DFT results

We ran B2GP-PLYP-D3(BJ)//ωB97X-D3(BJ) on gaseous FeBr2(CO)4 (name: dibromotetracarbonyliron) (remark: not checked against measurements; spin-contaminated) and found that its vertical EA is 1.90 eV. We ran ωB97M-V//ωB97X-D3(BJ) on gaseous FeF(CO) (name: carbonylfluoroiron) (remark: not checked against measurements; spin-contaminated) and found that its vertical EA is 1.09 eV, its adiabatic electron affinity (AEA) is 1.26 eV and its first VDE of the corresponding monoanion is 1.50 eV. When gaseous VCp (name: (cyclopentadienyl)vanadium) is calculated with ωB97M-V//ωB97X-D3(BJ) (remark: not checked against measurements), the vertical EA is 0.33 eV. When gaseous B(CF3)3 (name: tris(trifluoromethyl)borane) is calculated with PBE0-D3(BJ)//ωB97X-D3(BJ) (remark: not checked against measurements), the vertical EA is 2.23 eV, the adiabatic electron affinity (AEA) is 2.71 eV and the first VDE of the corresponding monoanion is 3.25 eV. When gaseous LuBr (name: lutetium monobromide) is calculated with B2GP-PLYP-D3(BJ)//ωB97X-D3(BJ) (remark: not checked against measurements; includes a large, rough spin-orbit shift), the vertical EA is 0.24 eV. We ran ωB97M-V//ωB97X-D3(BJ) on gaseous CoO(OH) (name: hydroxooxocobalt) (remark: not checked against measurements) and found that its vertical EA is 2.41 eV, its adiabatic electron affinity (AEA) is 2.48 eV and its first VDE of the corresponding monoanion is 2.58 eV. We ran PBE0-D3(BJ)//ωB97X-D3(BJ) on gaseous IrI(CO)3 (name: tricarbonyliodoiridium) (remark: not checked against measurements; probably a little low, as the bonds to iodine come out too short) and found that its vertical EA is 1.53 eV and its first VDE of the corresponding monoanion is 2.35 eV. When gaseous BiI (name: bismuth monoiodide) is calculated with ωB97M-V//ωB97X-D3(BJ) (remark: not checked against measurements; probably a little low, as the bonds to iodine come out too short), the vertical EA is 1.63 eV. We ran CCSD(T)//ωB97X-D3(BJ) on gaseous CrO2(OH) (name: hydroxodioxochromium) (remark: not checked against measurements; spin-contaminated) and found that its vertical EA is 1.99 eV, its adiabatic electron affinity (AEA) is 2.53 eV and its first VDE of the corresponding monoanion is 3.23 eV. When gaseous Ni(EtCp)(OH) (name: (ethylcyclopentadienyl)(hydroxo)nickel) is calculated with r²SCAN-D4//ωB97X-D3(BJ) (remark: not checked against measurements; the double hybrid and the other functionals disagree), the vertical EA is 0.58 eV, the adiabatic electron affinity (AEA) is 0.89 eV and the first VDE of the corresponding monoanion is 1.49 eV. We ran PBE0-D3(BJ)//ωB97X-D3(BJ) on gaseous CoOI2 (name: diiodooxocobalt) (remark: not checked against measurements; a ground state's spin is unsure; an electronic state is unsure; not a one-electron transition, so may not be a spectrum's first strong band; probably a little low, as the bonds to iodine come out too short) and found that its vertical EA is 3.42 eV. We ran B2GP-PLYP-D3(BJ)//ωB97X-D3(BJ) on gaseous PtI4 (name: platinum tetraiodide) (remark: not checked against measurements; probably a little low, as the bonds to iodine come out too short) and found that its vertical EA is 3.86 eV and its first VDE of the corresponding monoanion is 4.10 eV.